DFT results

Crystal, Symmetry, Case, Theory, Remark, Result, lab value
rhombohedral cadmium scandium indium oxide CdScInO4, No. 160, -, DFT (PBE), doubtful, hole mass (harmonic mean over directions) 2.378 m_e, -
orthorhombic ordered W0.25Mo0.75S2, No. 44, -1% isotropic strain within the (010) plane, PBE+D3(BJ), -, "hole mass (harmonic mean over directions) 0.748 m_e; energy relative to the unstrained cell 3.413 meV/atom; mean in-plane stress, positive in tension -2.990 GPa", -
InAlN2, Cm, +2.4% uniaxial strain along [010], DFT (PBE), -, "hole mass (harmonic mean over directions) 0.408 m_e; energy relative to the unstrained cell 4.740 meV/atom; uniaxial stress, positive in tension 4.851 GPa", -
trigonal GeSi5C6, No. 156, 6 GPa, DFT (PBE), -, hole mass (harmonic mean over directions) 0.615 m_e, -
monoclinic ScSbSTe2, No. 6, -, DFT (PBEsol), -, hole mass (harmonic mean over directions) 0.619 m_e, -
tetragonal gallium aluminum arsenide Ga2AlAs3, No. 119, -, DFT-LDA, -, hole mass (harmonic mean over directions) 0.128 m_e; shear modulus (Hill average) 44.82 GPa; Young's modulus (Hill average) 111.8 GPa; Poisson's ratio (Hill average) 0.247; Vickers hardness (empirical estimate) 6.768 GPa, -
ilmenite-type MgGeO3, No. 148, -0.75% [11-20] uniaxial strain, DFT-LDA, doubtful, hole mass (harmonic mean over directions) 1.786 m_e, -
monoclinic ordered CdS0.25Se0.75, No. 8, +3% [010] uniaxial strain, RPBE, -, "hole mass (harmonic mean over directions) 0.259 m_e; energy relative to the unstrained cell 3.318 meV/atom; uniaxial stress, positive in tension 1.190 GPa", -
monoclinic yttrium gallium aluminum nitride Y2GaAl3N6, No. 8, -, DFT (PBE), doubtful, hole mass (harmonic mean over directions) 2.485 m_e, -
orthorhombic ordered Zr0.75Ti0.25O2, No. 38, 8 GPa, mBJ, doubtful, hole mass (harmonic mean over directions) 2.056 m_e, -
Ba2BiTaO6, R-3, -, DFT (PBE), doubtful, hole mass (harmonic mean over directions) 0.417 m_e, -
Pb3CdSe2Te2, R3m, +0.75% shear strain between [11-20] and [1-100], DFT (PBE), -, hole mass (harmonic mean over directions) 0.324 m_e; energy relative to the unstrained cell 0.085 meV/atom; shear stress 0.121 GPa, -
zircon-type ScPO4, No. 141, +1% isotropic strain within the (001) plane, DFT-LDA, -, "hole mass (harmonic mean over directions) 2.388 m_e; energy relative to the unstrained cell 1.940 meV/atom; mean in-plane stress, positive in tension 2.990 GPa", -
orthorhombic tantalum oxide Ta2O5, No. 55, -, DFT (PBE), doubtful, hole mass (harmonic mean over directions) 4.582 m_e, -
15R-SiC, R3m, -0.5% biaxial strain in the (0001) plane, DFT (r2SCAN), -, "hole mass (harmonic mean over directions) 0.696 m_e; energy relative to the unstrained cell 1.022 meV/atom; mean in-plane stress, positive in tension -3.198 GPa", "unstrained SiC (α, P63mc): hole mass 1 m_e (weighted average)"
rhombohedral indium aluminum oxide InAlO3, No. 161, +1% isotropic strain within the (10-10) plane, DFT-LDA, -, "hole mass (harmonic mean over directions) 2.537 m_e; energy relative to the unstrained cell 2.099 meV/atom; mean in-plane stress, positive in tension 3.301 GPa", -
rhombohedral TlGeI3, No. 160, +1.6% [0001] uniaxial strain, DFT (PBEsol), -, "hole mass (harmonic mean over directions) 0.090 m_e; energy relative to the unstrained cell 0.329 meV/atom; uniaxial stress, positive in tension 0.190 GPa", -
orthorhombic CuAlAsBr, No. 24, -, PBE+D3(BJ), -, hole mass (harmonic mean over directions) 0.739 m_e, -
scandium chloride ScCl3, -, "isolated sheet, lattice parameters set to FeCl3 values", LDA+U, -, hole mass (harmonic mean over directions) 0.606 m_e, -
SiP, -, sheet, LAK, -, hole mass (harmonic mean over directions) 1.549 m_e, -
hexagonal gold scandium oxide AuScO2, No. 194, -1.5% isotropic strain within the (0001) plane, DFT (PBEsol), -, "hole mass (harmonic mean over directions) 0.558 m_e; energy relative to the unstrained cell 4.466 meV/atom; mean in-plane stress, positive in tension -3.390 GPa", -
orthorhombic lead indium niobium oxide Pb2InNbO6, No. 38, -, DFT (PBEsol), -, hole mass (harmonic mean over directions) 0.691 m_e; shear modulus (Hill average) 31.97 GPa; Young's modulus (Hill average) 86.19 GPa, -
copper aluminum iodide CuAlI4, -, "isolated sheet, in-plane strain: +0.5%, biaxial", DFT (PBE), doubtful, hole mass (harmonic mean over directions) 0.870 m_e, -
CsScMo2O8, P-3m1, -1% uniaxial strain along [1-100], DFT (PBE), doubtful, hole mass (harmonic mean over directions) 3.382 m_e, -
trigonal ordered SnS0.5Se1.5, No. 164, 1 GPa, PBE+D3, "doubtful: the k-points may have missed a band edge, or a crossing of bands", hole mass (harmonic mean over directions) 0.574 m_e, -
Y2SiGeO7, Cm, -3% uniaxial strain along [010], GLLB-SC, doubtful, hole mass (harmonic mean over directions) 3.236 m_e, -
orthorhombic barium yttrium indium selenide Ba2YInSe5, No. 36, -, DFT (r2SCAN), -, hole mass (harmonic mean over directions) 0.582 m_e, -
cubic rubidium gallium oxide RbGaO2, No. 227, +2% isotropic strain within the (001) plane, DFT (PBEsol), doubtful, "hole mass (harmonic mean over directions) 2.024 m_e; mean in-plane stress, positive in tension 0.988 GPa", -
trigonal Al6SbAs5, No. 156, -, DFT (PBE), -, hole mass (harmonic mean over directions) 0.286 m_e, -
orthorhombic lanthanum lutetium aluminum oxide LaLuAl2O6, No. 51, "biaxially strained by -3.6% in the (010) plane, cell otherwise fixed", PBE+D3(BJ), doubtful, hole mass (harmonic mean over directions) 1.413 m_e, -
In4GaP5, Imm2, -1.2% uniaxial strain along [001], DFT-LDA, -, hole mass (harmonic mean over directions) 0.132 m_e, -
Sr2BiNbO6, Amm2, -, DFT (r2SCAN), -, hole mass (harmonic mean over directions) 1.527 m_e, -